DFT results

Compound & Symmetry & Case & Theory & Seebeck coefficient S at T = 600 K and doping concentration 1e+18 cm⁻³ [μV K⁻¹] & Seebeck coefficient S at T = 600 K and doping concentration 1e+19 cm⁻³ [μV K⁻¹] & Seebeck coefficient S at T = 600 K and doping concentration 1e+20 cm⁻³ [μV K⁻¹] & Seebeck coefficient S at T = 600 K and doping concentration 1e+21 cm⁻³ [μV K⁻¹] \\
\hline
Ba2PdH4 & Pnma & holes & r2SCAN+SOC & 738 & 540 & 343 & 156 \\